Within rSCAN, N_C (site 2 of 3) in 6H-SiC (space group P63mc) (16.7% N doping) is found to have a theoretical max. energy gap near EF of 1.227 eV and a theoretical highest occupied to lowest unoccupied eigenvalue gap of 0.000 eV. Experimentally, undoped SiC (6H, P63mc) has a band gap of 3.03 eV (300 K).
Al_Co (next to 3 Co, 4 Ge, 3 Ru and 1 Si) in Ru2Co5Ge2Si2 (space group P3m1) (20% Al doping) was studied in DFT (LDA), where its density of states within about 0.4 eV of the Fermi energy equals 0.878 states/eV per atom, its spin polarization P close to the Fermi level equals -25.14 %, its total spin magnetic moment of the cell equals 2.215 μB and its highest spin moment of any atom equals 1.113 μB.
Cs3BiAs2F18 (space group P-3) was studied in DFT-r2SCAN, where its atomic volume equals 17.4 Å³/atom.
Within DFT-PBEsol, Na3LiGe8N12 (space group Cm) is found to have an average electron effective mass of 0.28 m0.
A 2D slab of alpha-PtO2 (space group P-3m1) (1 monolayer) was studied in PBE+D3(BJ), where its harmonic average of the effective mass of holes over crystal directions equals 2.791 m0.
Within DFT-HSE06, Li2SiMoTe6 (space group Cm) is found to have a theoretical max. energy gap near EF of 0.617 eV and a theoretical highest occupied to lowest unoccupied eigenvalue gap of 0.617 eV.
Within MACE-MPA-0 (machine-learned potential), V_O× (next to 2 Ge and 1 Ti) in TiGeO4 (space group P-421m) (24-atom supercell, referenced to the pure elements) is found to have a formation energy of 4.08 eV.
Within WC, LaSiGeNbO8 (space group I-4m2) (remark: doubtful: it includes the strain energy of another functional's geometry) is found to have an E_form of -2.56 eV/atom.